{"compound": "RuSbAs", "space_group": "Pmn21", "method": "hybrid DFT (HSE06)", "remark": "doubtful", "hole effective mass (harmonic mean over directions) [m_0]": 0.435}
{"compound": "Cd2MgS3", "space_group": "Imm2", "method": "PET-OMAD-S (machine-learned potential)", "mean phonon thermal conductivity κph at a temperature of 300 K [W m⁻¹ K⁻¹]": 8.848, "mean κ_lat of the monoisotopic crystal at room temperature [W m⁻¹ K⁻¹]": 9.118}